formula; space group; system; theory; remark; result
niobium diselenide (NbSe2); -; two-dimensional (2D) nanosheet, +2.4% biaxial strain in its plane; GFN1-xTB (tight binding); without LO-TO splitting; highest-frequency Γ mode without LO–TO splitting 242 cm-1
Sn3HfS3Se5; #6; -1.5% biaxial strain in the (001) plane; r2SCAN0; doubtful: the step to a band edge, which was taken from another method's bands, may not hold here; theoretical Eg 1.0 eV
PdCo2Si6; #164; -; DFT-PBE; -; heat of formation -0.4 eV/atom
Cd6S3SeTe2; #156; -; DFT-PBE; -; "mass density 5.101 g/cm3; nearest-neighbor distance averaged over all atoms 2.651 angstrom; a 4.388 angstrom; c-axis lattice parameter 21.57 angstrom; mean distance between the cadmium site and the 4 closest atoms 2.695 angstrom"
AlGaNP; #156; +1% uniaxial strain along [0001]; DFT-PBEsol; without LO-TO splitting; highest-frequency Γ mode without LO–TO splitting 534 cm-1
ScGe2SbTe5; P3m1; -; DFT (LDA); doubtful: the gap is so narrow that the bands may be inverted; directional harmonic mean hole mass ⟨1/mh*⟩⁻¹ 0.086 mₑ
NbK3O8; #121; -; vdW-DF-cx; -; electron effective mass m* 2.33 mₑ
Zr2GeO3; #187; -; DFT-PBEsol; -; heat of formation -2.1 eV/atom
double perovskite cesium silver indium bromide; #225; at 4.5 GPa; DFT-PBEsol; without LO-TO splitting; highest-frequency Γ mode without LO–TO splitting 220 cm-1
MoHfS4; -; two-dimensional (2D) nanosheet, +2.25% biaxial strain in its plane; PBE+SOC; -; "density of states within about 0.2 eV of the Fermi energy 0.594 states/eV per atom; ΔE vs. the undeformed cell 13.42 meV atom⁻¹; mean in-plane stress (σxx + σyy)/2 (negative in compression) 2.717 N/m"
MnFePtNi9; Amm2; +1.2% biaxial strain in the (001) plane; DFT-PBEsol; -; theoretical Eg 0.0 eV
VTa3Se10; #6; -; revPBE; -; atomic volume 28 Å³/atom
Co3RuSi4; #146; +3% shear strain between [0001] and [1-100]; DFT-PBEsol; -; "density of states within about 0.2 eV of the Fermi energy 0.602 states/eV per atom; spin polarization near the Fermi level -35.12 %; highest spin magnetic moment among all atomic sites 0.247 Bohr magnetons; ΔE vs. the undeformed cell 3.481 meV atom⁻¹; shear stress τ 3.323 GPa"
Al4Ni3; #12; -; DFT-PBEsol; -; "mass density 4.803 g/cm3; nearest-neighbor distance averaged over all atoms 2.391 angstrom; a 11.32 angstrom; unit cell dimension b 3.840 angstrom; c-axis lattice parameter 4.741 angstrom; conventional unit cell angle β 107.6 degrees"
BaSrHfGeO6; F-43m; -; HSEsol; -; theoretical Eg^dir 6.070 eV
InGa3P4; Amm2; on the lattice of InGa3As4; DFT-PBEsol; -; theoretical Eg 0.3 eV